Calculated properties

compound  system  method  remark  stable defect charge at EF − EV = 0, with EV that of a-InGaZn4O7 [e]  charge state of lowest formation energy at the conduction band minimum of amorphous InGaZn4O7 [e]
Ga on Hf's site near the interface of amorphous HfO2 on amorphous InGaZn4O7  6.0 Å into the amorphous HfO2 from interface 2, at a site bonded to 6 O  HSE06  one site in one model; shallow levels aren't counted  2  -1